With derived from a search for surface states (r2SCAN), we obtain for CaC2-II (space group C2/c) a share of the crystal's semilocal gap that the face keeps of 88 %.

With r2SCAN+rVV10, we obtain for a (0001) slab of In1 La1 Te2 (space group R-3m, #166) an ionization potential of 4.30 eV.

Calculations on Nd1 O4 Sb1 (space group C2/c, #15) with HSE (remark: 4f levels left out) yield a computed band gap of 4.01 eV.

With HSE, we obtain for Br1 P1 S2 Zn4 (space group I-42m, #121) a computed band gap of 2.76 eV.

Calculations on a (001) slab of Cs1 Pd2 Sb2 (space group I4/mmm, #139) with r2SCAN+rVV10 yield a work function of 1.41 eV.

Calculations on the (100) surface of SrCaTiO4 (space group Pbcm) with r²SCAN yield an ionization potential of 4.09 eV.

Calculations on a (130) slab of O4 Ti5 (space group I4/m, #87) with r²SCAN yield a work function of 2.65 eV.

Calculations on a (10-12) slab of Ba3 Ga1 N3 (space group P63/m, #176) with r2SCAN+rVV10 yield a surface energy of 0.63 J/m2.

Calculations on K1 P2 S2 Zr3 (space group R-3m, #166) with r²SCAN yield a magnetic moment of 0.00 μB/atom.

Calculations on Cl2 In1 Li3 Se2 (space group P-4m2, #115) with r2SCAN+rVV10 yield a formation energy of -1.55 eV/atom.

With r²SCAN, we obtain for Ag7 S8 Sr4 (space group P3m1, #156) a shear modulus of 20 GPa and a Young's modulus of 54 GPa.

With r²SCAN, we obtain for C2 Hf7 K1 N8 Ta1 (space group Pm, #6) a magnetic moment of 0.00 μB/atom.

Calculations on TlMg5RhSn11O30 (space group Cm) with HSE yield a formation energy of -1.76 eV/atom.

With r²SCAN, we obtain for the (001) surface of PrNiB (space group P4/nmm) (no spin) a surface energy of 0.65 J/m2.

With r²SCAN, we obtain for FeB-type HfSi a density of 10.13 g/cm³, an energy above competing phases of -84 meV/atom, a cohesive energy of 6.37 eV/atom and a states at Fermi level of 0.19 per eV per atom. In the lab, HfSi (Pnma) shows a density of 10.27 g/cm³ (FeB type).

With r²SCAN, we obtain for Ge4 He1 Ti12 (space group P-1, #2) (no spin) a density of 5.30 g/cm³, a cohesive energy of 4.48 eV/atom and a states at Fermi level of 0.761 per eV per atom.

With r²SCAN, we obtain for RbKNb2O6 (space group P4/mmm) a density of 4.04 g/cm³, an energy above competing phases of 63 meV/atom and a cohesive energy of 5.84 eV/atom.

Calculations on Li2Mg5In2O9 (space group C2/m) with G0W0 with the Bethe-Salpeter equation (from r2SCAN) (remark: estimated for the indirect exciton, with the direct one at 5.38 eV) yield a computed optical gap by G0W0 and the Bethe-Salpeter equation of 5.28 eV.

Calculations on Na4 Ni7 O16 (space group P-1, #2) with r2SCAN+U yield a volume of 10.9 Å³/atom.

Calculations on Br3 Sb1 Sr3 (space group Pmma, #51) with HSE yield a computed band gap of 1.99 eV.

Calculations on half-Heusler TaIrGe with r²SCAN yield a bulk modulus of 219 GPa.

Calculations on the (001) surface of SrAl2O4 (space group C2) with r²SCAN yield a surface energy of 1.31 J/m2.

Calculations on a (101) slab of C3 Mn7 (space group Pnma, #62) with r²SCAN yield an adsorption energy of whole NH3 in r2SCAN of -1.10 eV.

With r²SCAN, we obtain for Ni3Sn-type MoRh3 a computed band gap of 0.00 eV.